Crystal, Symmetry, Theory, Bulk modulus [GPa]
Li₃VS₄, I4̄2m, r²SCAN, 32